First-principles data

| Compound | System | Theory | Remark | Log10 of the equilibrium fractional coverage by the intact molecule, ignoring reactions (400 °C) |
|---|---|---|---|---|
| amorphous SiO<sub>2</sub> with 4.1×10¹⁴ OH/cm² | MoCl5 adsorbed on a full inhibitor layer of butylphosphonic acid (bound by BuPO3H2 + OH* → PC4H10O3* + H2O; 3.4 per nm²), less one molecule per cell,, 1.45 nm² cell, gas at 10 Pa | transition-state theory on HSE06-D3(BJ)//r2SCAN+rVV10 | not checked against measurements; one patch of a glass that a learned potential made; the slab has a lower form; with estimated vibrations | -0.4 |